DFT results

compound & symmetry & functional & result \\
\hline
protactinium dicarbide & I4/mmm, tetragonal & r2SCAN meta-GGA & reflectance at 450 nm 32 %; reflectance at 550 nm 39 %; reflectance at 633 nm 42 %; reflectance at 650 nm 42 % \\
Cu$_2$In$_2$Sn & C2/c, monoclinic & r2SCAN meta-GGA & elastic tensor component C$_{46}$ 11.7 GPa \\
ordered Zr$_{1.5}$Ti$_{0.5}$Bi & Immm, orthorhombic & r2SCAN meta-GGA & Ti-projected spin moment magnitude from a calculation with spin-orbit coupling 0.97 Bohr magnetons \\
Ca$_2$MgRh$_5$B$_2$ & P4/mbm, tetragonal & r2SCAN meta-GGA & imaginary part of the interband dielectric function at 0.5 eV 65; imaginary part of the interband dielectric function at 0.75 eV 43; imaginary part of the interband dielectric function at 1 eV 26; imaginary part of the interband dielectric function at 1.25 eV 21; imaginary part of the interband dielectric function at 1.5 eV 18; imaginary part of the interband dielectric function at 2 eV 14 \\